DFT results

Crystal; System; Functional; Remark; Solute segregation energy, referenced to an interstitial site in bulk Ru (negative values favour segregation) [eV]
B at the (11-21)[1-100] symmetric tilt grain boundary in hcp Ru; substituting for Ru 0.5 Å from the boundary plane, one solute atom per 0.84 nm²; r2SCAN meta-GGA; this method missed its lab check; -0.07